Calculated properties

- Ba$_2$Al$_3$FeO$_8$ (P3): PBEsol+SOC net magnetic moment μ 0.36 μB/atom
- Zr2PdMn3Al2 (P3m1), -1.6% biaxial strain in the (10-10) plane: r²SCAN net magnetic moment μ 1.25 μB/atom
- Co$_3$PdNi$_4$ (C2/m), +2% isotropic strain within the (100) plane: AM05 net magnetic moment μ 1.01 μB/atom
- Ti$_6$Co$_5$Ir (Immm), -1% uniaxial strain parallel to [010]: r²SCAN net magnetic moment μ 0.45 μB/atom
- Mn$_5$Co$_6$Ga (Cmmm): SOGGA net magnetic moment μ 1.67 μB/atom
- Fe$_6$CdSi (R$\bar{3}$m), FM ordering: WC net magnetic moment μ 1.49 μB/atom
- MnPt$_7$ (I4/mmm): r²SCAN net magnetic moment μ 0.00 μB/atom
- CaCrRh2 (P4/mmm), at 12 GPa: WC net magnetic moment μ 0.46 μB/atom
- Al$_5$CoPd$_3$Pt (Pmm2): r²SCAN net magnetic moment μ 0.09 μB/atom
- Co$_2$Cu$_2$Ni (P$\bar{1}$), P$\bar{1}$ ordering, 50% unlike pairs: optPBE-vdW net magnetic moment μ 0.68 μB/atom
- Fe3Ag5CoNi (Pm): GGA-PBEsol net magnetic moment μ 1.07 μB/atom
- C$_8$H$_{32}$B$_6$CrO$_2$ (P2$_1$/c), pressure: 3 GPa: r²SCAN (remark: not the ground state; doubtful: the run may have ended in a false, metastable or unconverged electronic or spin state) net magnetic moment μ 0.04 μB/atom
- Li$_2$MnZrSe$_4$ (P2/m), FM ordering: SOGGA net magnetic moment μ 0.61 μB/atom
- IrCo$_5$Ni$_4$ (P3m1): r²SCAN net magnetic moment μ 1.27 μB/atom
- CoVO$_3$F (Cmc2$_1$): r²SCAN net magnetic moment μ 0.00 μB/atom
- LiSc$_2$OsO$_6$ (P2$_1$/c): GGA-PBEsol net magnetic moment μ 0.30 μB/atom